First-principles data

formula  method  shortest W_ads–W_surf distance [Å]  minimum adsorbate–surface C–W distance [Å]  minimum adsorbate–surface H–W distance [Å]  longest W–C bond in the adsorbed species [Å]  maximum C–C bond distance in the adsorbate [Å]  longest W–H bond in the adsorbed species [Å]
WH2(cyclo[CCHCHCHCH])Cp adsorbed on W(110)  rev-vdW-DF2  2.60  2.20  1.94  2.37  1.48  1.84